DFT results

* hydroxylated α-cristobalite SiO2(101) with 4.9 single silanols per nm², reaction O-H* + V(NEtMe)4 → O-V(NEtMe)3* + HNEtMe (first ligand exchange), 1.63 nm² cell: RPBE//r2SCAN+rVV10 (remark: r2SCAN+rVV10 missed its lab check on barriers; a barrierless path may exist; a higher saddle may lie on the way; other bonds change too; the saddle covers only a later part of the step; the saddle covers only part of the step) activation energy of the reverse reaction starting from the adsorbed products 0.27 eV
* monoclinic zirconia (space group P21/c, #14), V_O-Mg_Zr pair, charge -1, spin 1/2, on the O site with 3 Zr at a mean 2.09 Å, about C1 symmetry, nucleus: O with 3 Zr at 2.09 to 2.24 Å and 1 Mg at 2.36 Å, 4.46 Å from the atom with the most spin: HSE smallest-magnitude principal value of the ¹⁷O hyperfine tensor -4.74 MHz, principal component of A(¹⁷O) with the second-largest magnitude -5.15 MHz, largest-magnitude principal value of the ¹⁷O hyperfine tensor -16.6 MHz, core contribution to the ¹⁷O Fermi contact term 2.52 MHz
* Mo(110), with half a layer of O in threefold hollows (2×1), Hf atom (in C12H27HfO3; bonded to 3 O, and to 2 O of the surface) of reacted Hf(OtBu)4 (split into C12H27HfO3 (on O) and C4H9O (on Mo)), coverage 0.55 per nm²: PBEsol ΔSCF on r2SCAN+rVV10 geometries (remark: not checked against measurements; other products may be lower; less sure for a transition metal in a compound) core-level Hf 4f7/2 binding-energy shift (relative to Hf bonded to 4 O in gaseous Hf(OtBu)4, after adding the adsorbate-free surface's work function) 0.00 eV
* one additional C atom incorporated in an amorphous Mo2C matrix, in one cell, at the highest saddle of the easiest endless path, with nearby atoms Mo 1.91, Mo 1.98, Mo 2.14, Mo 2.15, C 2.18 Å away: r²SCAN (remark: a learned potential made the glass) imaginary frequency of C with host atoms frozen, lowest of three modes 133 cm-1, C local vibrational mode (LVM) frequency (middle of three, fixed host) 581 cm-1, highest of the three C vibrational frequencies with host atoms fixed 911 cm-1
* C-substituted BP (F-43m, B-site dopant fraction 3.12%, dopant concentration 1.3×10²¹ cm⁻³), periodic array of neutral dopants, at the undoped r2SCAN lattice, no spin-orbit coupling: r²SCAN (remark: not checked against measurements) Fermi energy measured from the bottom of the conduction band for rigid filling of the undoped host bands with as many electrons 0.304 eV, rigid-band DOS at EF of the host at the same n-type carrier concentration 6.9e+21 per eV per cm³
* In-O bond-breaking step in wet etching of In2O3 (modeled by the InF2(H2O)-OIn(OH)2(H2O) cluster) by liquid water, 3 further explicit waters, in pure water, hydrolysis: r2SCAN-D4/SMD//B3LYP-D4 (remark: this method missed its lab check; includes the metal's uptake of water; the metal may hold too few waters; forms with a further bridge, which can be much lower, were left out) G(reactant complex) − G(separated reactants) at 25 °C -89.7 kJ mol⁻¹, activation free energy ΔG‡ for breaking the In-O bond at 25 °C (referenced to infinitely separated reactants) -48.8 kJ mol⁻¹, Gibbs free energy of the product complex relative to the separated reactants at 25 °C -59.8 kJ mol⁻¹
* rearranged form of bare C54-TiSi2(001), after adsorbing 15.3 O per nm², removal of one surface atom as Ti(g), 1.57 nm² cell: rev-vdW-DF2//r2SCAN+rVV10 (remark: not checked against measurements; a rebuilt layer, which a real surface needn't reach; an upper bound) minimum removal energy over the sites sampled, any ligands coming from the surface 7.24 eV
* amorphous InGaZnO4 bearing 6.9 OH groups per square nanometer, surface O atom (bonded to In and Zn, and to B of the adsorbate; 0.5 Å below the adsorbate-free surface's top heavy atom) beside the adsorbed product of the step O-H* + O-BCl2* → (O)2BCl* + HCl (earlier: BCl3 binds at O-H and loses Cl as HCl), coverage 0.86 per nm²: r2SCAN on r2SCAN+rVV10 geometries (remark: one small patch, and a learned potential made the glass; the surface is metastable, as it has a lower form; the product may have lower forms) net Bader charge of the oxygen atom in the ground state -1.47 e, QTAIM charge of O in the presence of the core hole, including the hole's charge -0.88 e
* hydroxylated monoclinic HfO2(-111) surface (2.3 terminal OH/nm², 2.3 bridging OH/nm²), surface O atom (bonded to H and Hf, and to Al of the adsorbate; 0.3 Å above the adsorbate-free surface's top heavy atom) beside intact adsorbed AlMeCl2, coverage 0.76 per nm²: PBEsol ΔSCF on r2SCAN+rVV10 geometries (remark: its lab check passed, but had no case like this; a bond of the surface opens) O 1s core-level binding energy (CLBE, from the surface's pre-adsorption vacuum level, aligned to one measured peak) 536.95 eV, ΔBE(O 1s) vs. the substrate peak 1.60 eV
* amorphous In-Ga oxide (In:Ga = 2:1), O atom (bonded to 2 In and 1 Ga; 3.98 Å from the defect) at an O vacancy holding one H (charge +1; as H on metal; the missing O was bonded to 4 In; nearest metals In at 2.2 Å, In at 2.2 Å, In at 2.4 Å, In at 2.6 Å and In at 3.6 Å): r²SCAN (remark: such values missed their lab check; a learned potential made the glass; the sign means little, as η is near 1) ¹⁷O QCC (C_Q) -3.99 MHz, asymmetry parameter η of the electric field gradient tensor 0.98
* near-interface oxygen vacancy in the Al2O3/As-terminated In0.5Ga0.5As(001) stack, 5.2 Å into the amorphous Al2O3 from interface 1, the upper As-terminated (001) face of In0.5Ga0.5As against Al2O3: r²SCAN (remark: one site in one model; one charge is only metastable; the glass itself may hold the carrier; the same calculation in HSE06 missed its lab check) energy of the +1/0 transition level relative to the valence-band edge of In0.5Ga0.5As 0.63 eV
* gas-phase dissociative ionization e⁻ + Ni(NMe2) → Ni + NMe2⁺ (rearranged) + 2 e⁻: r2SCAN-D4//ωB97X-D3(BJ) (remark: not checked against measurements; the double hybrid and the other functionals disagree; an electronic state is unsure) thermochemical onset at 0 K 8.34 eV
* Ti segregated at the Σ5 (310)[001] symmetric tilt grain boundary in bcc W, one solute atom per 0.79 nm²: r²SCAN (remark: only its sign was checked against measurements) Rice-Wang ΔW_sep per solute, most favorable free-surface site on either side of the fracture (< 0 embrittling) -0.93 eV, ΔW_sep (solute at its lowest-energy fracture-surface site) -0.19 J m⁻²
* silicon carbide (space group P63mc, #186), primary knock-on silicon atom, 4H polytype, on one of the polytype's inequivalent sites, bonded to 4 C, 192-atom cell at 0 K, kicked about 3° off [11-20], 37° from pointing at a bonded neighbour, on a line that passes 0.2 Å from the Si atom 3.1 Å ahead, one trajectory after a recoil of 56.3 eV: r2SCAN molecular dynamics t(E_pot,max) 59.1 fs, displacement of the primary knock-on atom from its lattice site at maximum potential energy 3.59 Å, minimum C–C distance reached in the cell 1.19 Å, minimum C–Si distance reached in the cell 1.34 Å, minimum Si–Si distance reached in the cell 1.44 Å
* diamond cubic silicon, Sn_Si-Pt_Si pair, charge +1, spin 1/2, about Cs symmetry, nucleus: Sn with 3 Si at 2.55 to 2.56 Å and 1 Pt at 2.59 Å, part of the defect, 3.92 Å from the atom with the most spin: r2SCAN on HSE06 geometries (remark: the isotropic part lacks core polarization) isotropic ¹¹⁹Sn hyperfine coupling constant A_iso 110 MHz, axial component b of the tin-119 hyperfine tensor (A∥ = A_iso + 2b) -5.69 MHz
* an O vacancy near the interface of SiO2 on 4H-SiC(11-20), 5.0 Å into the amorphous SiO2 from interface 1, total charge 0, reaction: Si-Si + H2 → Si-H + H-Si: RPBE (remark: one path at one site in one model; not checked against measurements) energy of the initial state with respect to the neutral site plus free H2 0.41 eV, ETS relative to neutral site + H2(g) 2.50 eV, FS energy referenced to the separated reactants, neutral site and gas-phase H2 -0.06 eV
* initially clean α-MoO3(010) surface after adsorption of 5.4 HBr molecules per nm², 1.29 nm² cell: HSE06//r2SCAN+rVV10 (remark: a rebuilt layer, which a real surface needn't reach; the slab may be too thin) Ev of the slab's upper half relative to E_vac -8.19 eV, lowest unoccupied eigenvalue of the upper half of the slab, aligned to the vacuum level -6.14 eV
* amorphous In-Ga-O with In:Ga = 1:1, O atom (neighbours Ga at 1.89 Å (which has 5 O), In at 2.16 Å (6 O), In at 2.20 Å (6 O), In at 2.37 Å (5 O)), defect-free, quenched sample 8, 1 eV broadening, energy scale calibrated to ZnO's measured peak: r2SCAN with a full core hole (remark: not checked against measurements; a learned potential made the glass) O K-edge σ_abs at peak 1 of 2 1.31 Mb, O K-edge XANES peak height (absolute cross section, 2nd of 2 peaks) 0.79 Mb
* abstraction reaction F + Rh(Me-amd)(CO)2 → HF + Rh(CH3NC(CH2)NCH3)(CO)2 (gas phase), Me-amd: N,N'-dimethylacetamidinate: PBE0-D3(BJ)//ωB97X-D3(BJ) (remark: the same calculation in ωB97M-V missed its lab check on transition metals' reaction enthalpies) ΔH_rxn at 298 K -161.3 kJ mol⁻¹
* Ga2O3 (amorphous), O atom (bonded to 3 Ga at 1.82 to 2.06 Å), defect-free, quenched sample 8: HSE06 on r2SCAN geometries (remark: such values missed their lab check; a learned potential made the glass) ¹⁷O QCC (C_Q) 6.37 MHz
* GaN(0001) with 0.75 ML OH and 0.25 ML H2O on the uppermost Ga atoms (ML per top Ga), reaction O-H* + InMe3 → O-InMe2* + CH4 (first ligand exchange), 1.05 nm² cell: transition-state theory on rev-vdW-DF2//r2SCAN+rVV10 (remark: r2SCAN+rVV10 missed its lab check on barriers; other bonds change too; the polar slab has an unscreened field) log10(k/s⁻¹) from the adsorbed state at 400 °C 11.2
* α-alumina (space group R-3c, #167), Sc_Al, charge +1, spin 1/2, about C1 symmetry, nucleus: Al with 6 O at 1.82 to 1.99 Å, 1.86 Å from the atom with the most spin: HSE (remark: the isotropic part lacks core polarization) ²⁷Al Fermi contact coupling A_iso -24.8 MHz, axial part b of the aluminum-27 hyperfine interaction (A∥ = A_iso + 2b) 0.80 MHz
* amorphous Ru72Si18N10, melt-quenched: r2SCAN on PBEsol geometries (remark: a learned potential made the glass) density of states at the Fermi energy N(EF) 0.77 states/(eV atom)
* an adatom of Pt on free-standing monolayer 1T-HfSe2: dielectric-dependent range-separated hybrid r2SCAN (remark: depends on the cell's size; such values missed their lab check) E(1+/0) - E_VBM 0.32 eV, E_CBM - E(1+/0) 1.73 eV, defect level ε(+1/0) with respect to the vacuum level -6.17 eV
* reaction Ru(chd)(CO)3* → Ru(cyclo[CH2CHCHCHCHCH])(CO)3* + H* on Ru(10-15) precovered with 1.2 chd per nm², 1.69 nm² cell, chd: 1,3-cyclohexadiene: harmonic transition-state theory on optB88-vdW//rev-vdW-DF2 (remark: the same calculation in rev-vdW-DF2 missed its lab check on clean surfaces' barriers; no saddle, as the path falls straight to the products; may be too fast, as any rise to the separated fragments isn't counted) common logarithm of the reaction probability per surface collision from the gas phase at 300 °C, layer blocking not included 0.0
* amorphous Ga-Zn-O with Ga:Zn = 2:1, Ga atom (bonded to 5 O; 3.81 Å from the defect) at an O vacancy holding one H (charge +1; as H on metal; the missing O was bonded to 2 Ga and 1 Zn; nearest metals Ga at 1.6 Å, Zn at 1.9 Å, Ga at 2.1 Å, Zn at 3.4 Å and Zn at 3.7 Å): r²SCAN (remark: not checked against measurements; a learned potential made the glass; without the cell's charged background, about 0.2 eV higher per unit of positive charge; with the core hole its sign may differ) Ga 1s BE shift (initial state only) vs. mean Ga BE of the defect-free film -0.12 eV, initial-state Ga 1s core-level binding energy shift relative to the same atom in the defect-free structure -0.28 eV
* interstitial hydrogen in amorphous tin zinc oxide (Sn:Zn = 1:2), 154-atom sample no. 3, Fermi level at the conduction band minimum, against ½H2: HSE (remark: a learned potential made the glass; the activation energy is too high, to judge by measurements on In-Ga-Zn oxides) sum of the lowest formation energy and the long-range migration barrier, charge +1 0.28 eV
* Mo substituting for Ru at the RuAl(110)/Ta-terminated WC-type TaN(0001) coincidence interface, one solute atom per 1.51 nm², matched at 6:10 surface cells, rotated by 24.7°, TaN strained by 1.6% and -0.5%: GGA-PBEsol (remark: the same calculation in r2SCAN missed its lab check; an idealized interface, with no sites tried inside the TaN; the conductor would break within itself first) free-surface minus interface segregation energy per solute atom (Rice-Wang, negative = embrittling), with the solute on the RuAl fracture surface -0.79 eV
* 3R-molybdenum disulfide (space group R3m, #160), Au_i: HSE06 + a hydrogenic model with r2SCAN's band mass (remark: a lower state may be missing; spin-orbit coupling matters here, and is left out; less sure for a partly filled d or f shell; this method missed its lab check) E(1+/0) - E_VBM 1.22 eV, E_CBM - E(1+/0) 0.08 eV
* rhombohedral yttrium oxyfluoride (space group R-3m, #166), P_Y: r²SCAN Q_Bader(P), q = -2 0.88 e
* α-arsenic triselenide, Be_As, on the 4e site with 3 Se neighbours at a mean 2.42 Å: r2SCAN+rVV10 with HSE06 band edges (remark: a charge may not be stable; this method missed its lab check on levels) zero-phonon line for electron capture in charge state 0 1.58 eV, reorganization energy for electron capture by the q = 0 defect 0.30 eV, average phonon energy ⟨ħω⟩ for electron trapping at a defect of charge 0 23 meV, classical energy barrier to non-radiative electron capture by the defect in charge state 0 1.40 eV, photoluminescence linewidth at 300 K for recombination of a conduction-band electron with the defect in charge state 0 0.30 eV
* amorphous Si3N4 surface with 4.3 F/nm² and 4.3 NH/nm², etch step (*N)SiF3 + HF(g) + H2O(g) → *NH + H2O(g) + SiF4(g) (HF breaking the last Si-N back bond, with H2O as the proton's relay; once the site has reacted with 2 HF), at the Si that starts bonded to F at 1.57, F at 1.57, F at 1.58 and N at 1.68 Å, whose 1.68 Å bond breaks, 1.16 nm² cell: RPBE//r2SCAN+rVV10 (remark: not checked against measurements; its edge-sharing tetrahedra may be unusually reactive; one patch of a glass that a learned potential made; one site of one small amorphous model; the reference surface relaxed to a lower form; the surface is metastable, as it has a lower form) net energy change from isolated reactants to isolated products -0.76 eV, reaction energy from separated reactants to adsorbed products -0.80 eV, combined desorption energy of the two volatile products 0.04 eV